Formula  Space group  Theory  Volume [Å³ per atom]
N₃Sc₂Zr  P-3m1, no. 164  DFT-r2SCAN  11.6
Nb6RhAu  Pm-3  DFT-r2SCAN  17.4